DFT results

[DFT (r2SCAN)] monoclinic Ag₂Mn₃S₆ in C2/m, no. 12: magnetisation = 0.62 T, spin polarisation at Fermi level = 100 %
[r2SCAN+U] LiTl2PuF6 in Pmmn: magnetisation = 0.33 T
[DFT (r2SCAN)] orthorhombic CuRuF₅ in Imm2, no. 44: magnetisation = 0.24 T, spin polarisation at Fermi level = -100 %
[r2SCAN+U] triclinic V₂(HPO₄)₃(PO₄) in P1, no. 1: magnetisation = 0.044 T
[DFT (r2SCAN)] rhombohedral Na₂Zn₃ScF₁₂ in R3̄m, no. 166: magnetisation = 0.025 T, spin polarisation at Fermi level = -24 %
[r2SCAN+rVV10] monoclinic Rb₃CeSc₂Se₆ in C2/m, no. 12: magnetisation = 0.033 T
[DFT (r2SCAN)] monoclinic Na₂CdUS₄ in P2/m, no. 10: magnetisation = 0.13 T
[DFT (r2SCAN)] cubic ZrFe₄Rh in F4̄3m, no. 216: magnetisation = 1.49 T, spin polarisation at Fermi level = -63 %
[DFT (r2SCAN)] tetragonal Y₅In₃ in I4/mcm, no. 140: magnetisation = 0.055 T, spin polarisation at Fermi level = 53 %
[r2SCAN+rVV10] trigonal Mn₂PdTe₆ in P3̄1m, no. 162: magnetisation = 0.33 T, spin polarisation at Fermi level = 51 %
[DFT (r2SCAN)] cubic MnNiPtCu in F4̄3m, no. 216: magnetisation = 1.05 T, spin polarisation at Fermi level = -21 %
[DFT (r2SCAN)] Cu3Sn4O12 in Im-3: magnetisation = 0.053 T, spin polarisation at Fermi level = 100 %